{"compound": "missing oxygen atom near the interface of o-Hf0.5Zr0.5O2(100) on a-SiO2", "system": "at a depth of 3.0 Å in amorphous SiO2 from interface 1, 2-fold coordinated by Si", "method": "HSE06", "remark": "one site in one model; a metastable level; this method missed its lab check; includes rebonding", "vertical level above valence band of orthorhombic Hf0.5Zr0.5O2 (charge +1 to 0) [eV]": 5.51, "Franck-Condon relaxation energy in charge state 0 after the vertical transition from +1 [eV]": 3.62, "1D configuration coordinate offset ΔQ, charge states +1/0 [amu^½ Å]": 10.8}